Computed values

When a Zn atom (bonded to 5 O; 3.77 Å from the defect) at an O vacancy (charge 0; the missing O was bonded to 1 Ga and 3 Zn; nearest metals Zn at 1.7 Å, Ga at 1.8 Å, Zn at 2.2 Å, Zn at 3.3 Å and Zn at 3.5 Å) in low-density a-InGaZnO4 model with ρ = 5.53 g·cm⁻³ is calculated with HSE06 on r2SCAN geometries (remark: such values missed their lab check; a learned potential made the glass), the quadrupole coupling C_Q of ⁶⁷Zn is -28.0 MHz.
We ran transition-state theory on ωB97M-V//r2SCAN+rVV10 on the reaction Ru(tmm)(CO)3 → Ru(tmm)(CO)2* + CO (Ru(tmm)(CO)3 = tricarbonyl(trimethylenemethane)ruthenium) at a full inhibitor layer of butanoic acid (bound by nPrCOOH + OH* → C4H7O2* + H2O; 3.4 per nm²), less one molecule per cell, on amorphous SiO2 with 4.1 OH/nm² (10 Pa gas pressure, 1.45 nm² cell) (remark: not checked against measurements; an unconfirmed saddle; one patch of a glass that a learned potential made; the slab has a lower form; with estimated vibrations) and found that its log10 of the net rate per site in s⁻¹, ignoring competing reactions (150 °C) is -12.4, its log10 of the net rate per site in s⁻¹, ignoring competing reactions (250 °C) is -10.4 and its log10 of the net rate per site in s⁻¹, ignoring competing reactions (350 °C) is -9.0.